First-principles data

Crystal & Space group & Theory & Total energy with respect to the Pca21 structure [meV/atom] \\
\hline
anatase-type ZrO2 & I41/amd & PBEsol & 34.80 \\
monoclinic hafnium oxide & - & LDA & -12.38 \\